Computed values

| Crystal | Symmetry | Case | Method | Remark | Core-level Y 3d binding-energy shift (relative to the same site in the perfect crystal) [eV] | Core-level Y 3d binding-energy shift (relative to the mean over Y's sites in the perfect crystal) [eV] | Initial-state part of the Y 3d shift (relative to the same site in the perfect crystal) [eV] | Final-state (screening) part of the Y 3d shift (relative to the same site in the perfect crystal) [eV] |
|---|---|---|---|---|---|---|---|---|
| cubic yttrium sesquioxide | Ia-3, no. 206 | oxygen interstitial, charge 0, atom: Y with 7 O at 2.25 to 2.43 Å, 2.4 Å from the defect | r2SCAN ΔSCF | such values missed their lab check, which had only other elements | 0.19 | 0.16 | 0.21 | -0.02 |